{"formula": "intermediate of HF/H3O⁺-mediated Ti-O bond scission in Ti(OH)3-OTi(OH)3, a cluster model of TiO2, in aqueous solution", "case": "3 further explicit waters, etchant at 1 mol/L, its parts already together, a path on which the metal first binds the new group; at this point: with the bond whole and a new group other than water on the metal", "xc": "ωB97M-V/SMD//B3LYP-D4", "Ti-O Wiberg bond order (bond to the leaving group)": 1.33, "intrinsic atomic orbital charge on the central Ti [e]": 1.50, "intrinsic atomic orbital charge on the leaving O [e]": -0.68, "Ti-F Wiberg bond order (new bond)": 0.73}
{"formula": "third transition structure of aqueous HF2⁻ cleaving the Ti-O bond of Ti(OH)3-OTi(OH)3 (TiO2 cluster model) with NH4⁺ present", "case": "3 further explicit waters, etchant at 1 mol/L, its parts already together, a path on which the metal first binds the new group; at this point: H transfer", "xc": "ωB97M-V/SMD//B3LYP-D4", "Ti-O Wiberg bond order (bond to the leaving group)": 0.63, "intrinsic atomic orbital charge on the central Ti [e]": 1.48, "intrinsic atomic orbital charge on the leaving O [e]": -0.85}
{"formula": "second intermediate of Ti-O bond cleavage by H2O2 (O-O bond intact) in water, computed on the Ti(OH)F2-OTi(OH)3 cluster model of TiO2", "case": "3 further explicit waters, etchant at 1 mol/L, a path on which the metal first binds the new group; at this point: with the bond whole and a new group other than water on the metal", "xc": "ωB97M-V/SMD//B3LYP-D4", "Ti-O Wiberg bond order (bond to the leaving group)": 0.76, "intrinsic atomic orbital charge on the central Ti [e]": 1.52, "intrinsic atomic orbital charge on the leaving O [e]": -0.72}